DFT results

Compound, Symmetry, Method, Result
MgHf₂Au₆ intermetallic, "C2/m, No. 12", r²SCAN, average net Bader charge per Mg atom 1.64 e; average net Bader charge per Hf atom 1.90 e; average net Bader charge per Au atom -0.91 e
magnesium zinc vanadium oxide MgZnV₂O₆, "Cm, No. 8", r²SCAN+U, average net Bader charge per Mg atom 1.77 e; average net Bader charge per Zn atom 1.37 e; average net Bader charge per V atom 2.13 e; average net Bader charge per O atom -1.24 e